At the HSE06 ΔSCF level, a Si atom (bonded to 4 Si at 2.31 to 2.35 Å; 4.0 Å from the defect's centre; 4.2 Å into the Si from the interface) at a Si vacancy (charge -1; spin moment 1 μB; 0.9 Å into the Si from the interface) in a stack of SiO₂-covered Si(111) (remark: atoms' shifts narrowly missed their lab check; one small model of the interface; the mean of any spin-split line; the carrier is trapped on other atoms nearby; the frozen core made Si's shifts 12% too large in test molecules; not converged with the cell's size) shows an EB(Si 2p, with defect) − EB(Si 2p, same atom without defect) of -0.54 eV.